Calculated properties

tetragonal ZrAlNi6 (P4/mmm) (in the unit cell of ZrCoNi6) was studied in r²SCAN+rVV10, where its density of states within about 0.2 eV of the Fermi level equals 0.771 states/eV per atom.
Within TPSS, tetragonal HfTa4MoSi4 (P4/m) is found to have a density of states within about 0.2 eV of the Fermi level of 0.590 states/eV per atom.
Within DFT (r2SCAN), tetragonal TaW7 (P4/mmm) is found to have a density of states within about 0.2 eV of the Fermi level of 0.326 states/eV per atom.
SrCaMg4Cu4 (P-1) was studied in DFT (PBEsol), where its density of states within about 0.2 eV of the Fermi level equals 0.482 states/eV per atom.
Within DFT (r2SCAN), orthorhombic IrGe (Pnma) is found to have a density of states within about 0.2 eV of the Fermi level of 0.523 states/eV per atom, a shear modulus (Hill average) of 69.72 GPa, a Young's modulus (Hill average) of 185.8 GPa, a Poisson's ratio (Hill average) of 0.332, a longitudinal speed of sound in a polycrystal of 4.443 km/s and a transverse speed of sound in a polycrystal of 2.227 km/s.
Within BEEF-vdW, FeNi7 (P-6m2) is found to have a density of states within about 0.2 eV of the Fermi level of 1.419 states/eV per atom, a spin polarisation near the Fermi level of -77.24 % and a largest spin moment on one atom of 2.795 μB.
tetragonal Rh8Au (I4/mmm) (-3% equibiaxial strain in (001), other strain components zero) was studied in DFT (PBEsol), where its density of states within about 0.2 eV of the Fermi level equals 1.417 states/eV per atom, its energy relative to the unstrained cell equals 52.94 meV/atom and its mean in-plane stress, positive in tension equals -22.00 GPa.
Within BEEF-vdW, D019 Mn3Ga (P63/mmc) (at 4 GPa) (remark: not the ground state) is found to have a density of states within about 0.2 eV of the Fermi level of 0.988 states/eV per atom, a spin polarisation near the Fermi level of 29.04 % and a largest spin moment on one atom of 2.923 μB. Experimentally, Mn3Ga (D0_19, P63/mmc) at ambient pressure has an ordered moment of 2.4 μB (for Mn).
Within optB88-vdW, monoclinic TiMo4 (C2/m) is found to have a density of states within about 0.2 eV of the Fermi level of 0.632 states/eV per atom.
trigonal V2MoO6 (P-31m) (biaxial ε_∥ = +2.4%, (0001) plane) was studied in TM, where its density of states within about 0.2 eV of the Fermi level equals 0.322 states/eV per atom, its spin polarisation near the Fermi level equals 98.48 % and its largest spin moment on one atom equals 1.420 μB.
Within DFT (LDA), tetragonal VNi (P4/nmm) is found to have a density of states within about 0.2 eV of the Fermi level of 0.858 states/eV per atom and a mean Fermi velocity of 2.716 10⁵ m/s.
orthorhombic BaIrO2 (Cmcm) (biaxial ε_∥ = -1%, (010) plane) was studied in hybrid DFT (HSE06), where its density of states within about 0.2 eV of the Fermi level equals 0.345 states/eV per atom, its energy relative to the unstrained cell equals 1.935 meV/atom and its mean in-plane stress, positive in tension equals -1.876 GPa.